DFT results

zinc blende ZnO with In on 8.33% of the cation sites and compensating vacancies on 4.17% of the cation sites, stress-free, one quasi-random Zn42In4O48 cell; r2SCAN+rVV10; effective coordination number of In 4.2; mean bond length of In 2.088 Å; effective coordination number of Zn 4.0; mean bond length of Zn 1.964 Å; effective coordination number of O 3.8; mean bond length of O 1.972 Å